First-principles data

hybrid DFT (HSE06) predicts that Ca<sub>2</sub>HgF<sub>6</sub> in Immm (+2.4% biaxial (001) strain at constant perpendicular cell length) has a calculated energy band gap of 5.01 eV.

SevenNet-l3i5 (machine-learned potential) gives tI16-B<sub>2</sub>CO (under 10 GPa) a V/N of 6.1 A^3/atom.